DFT results

We ran ωB97M-V/SMD//B3LYP-D4 on the aqueous hydrolysis of the silicon model compound Si(SiH₃)F₂-SiH₃ at the Si-Si bond (extra explicit H2O: 6, medium: pure water, mechanism: associative) (remark: this method missed its lab check) and found that its product complex (PC) electronic energy relative to infinitely separated reactants is -142.7 kJ/mol.

When the aqueous cleavage of the Ga-Sb bond of GaCl2(H2O)-SbH2 (a cluster model of GaSb) by H3PO4 (3 further explicit waters, etchant at 1 mol/L, a path on which the metal first binds the new group) is calculated with ωB97M-V/SMD//B3LYP-D4 (remark: this method missed its lab check; includes the metal's uptake of water; the metal may hold too few waters), the product complex (PC) electronic energy relative to infinitely separated reactants is -51.8 kJ/mol.

We ran ωB97M-V/SMD//B3LYP-D4 on the reaction in water of the HF₂⁻ anion with the silicon nitride model compound Si(NH₂)₂(OH)-NHSiH₃ to break the Si–N bond (6 additional explicit H₂O, etchant at 1 mol L⁻¹, associative reaction path) (remark: this method missed its lab check) and found that its product complex (PC) electronic energy relative to infinitely separated reactants is -133.7 kJ/mol.